Computed values

compound & symmetry & functional & electron effective mass in the ab plane [m0] & electron effective mass along [001] [m0] \\
\hline
TlGeSbO6 & P-31c & r²SCAN & 0.19 & 0.18 \\